Simulation summary

Task: estimate the HSE06 on r²SCAN geometries result for an H atom (neighbours Ga at 1.68 Å (which has 4 O), Zn at 1.76 Å (4 O); nearest O at 2.43 and 2.51 Å) at an O vacancy with one H 2.3 Å away (charge 0; as H on metal; the missing O was bonded to 3 Ga; the metals nearest to the vacant site are Ga at 1.8 Å, Ga at 2.0 Å, Ga at 2.2 Å, Ga at 3.1 Å and Zn at 3.4 Å) in a-GaZnO (Ga:Zn = 5:1) (remark: not checked against measurements; a learned potential made the glass; this form is never the stable one in HSE06).
Answer: isotropic ¹H hyperfine coupling 43.7 MHz, principal ¹H hyperfine value (smallest in size) 41.3 MHz, principal ¹H hyperfine value (middle in size) 41.8 MHz and principal ¹H hyperfine value (largest in size) 48.1 MHz

Q: What does r²SCAN give for an H atom (neighbours Zn at 1.64 Å (which has 2 O), Zn at 1.82 Å (3 O); nearest O at 2.62 and 2.69 Å) at an O vacancy holding one H (charge 0; as H on metal; the missing O was bonded to 4 Zn; nearest metals Zn at 1.5 Å, Zn at 1.6 Å, Zn at 1.8 Å, Zn at 2.4 Å and Zn at 3.5 Å) in a-GaZnO (Ga:Zn = 1:2) (remark: not checked against measurements; a learned potential made the glass; this form is never the stable one in HSE06)?
A: The isotropic ¹H hyperfine coupling is 286 MHz, the principal ¹H hyperfine value (smallest in size) is 284 MHz, the principal ¹H hyperfine value (middle in size) is 286 MHz and the principal ¹H hyperfine value (largest in size) is 289 MHz.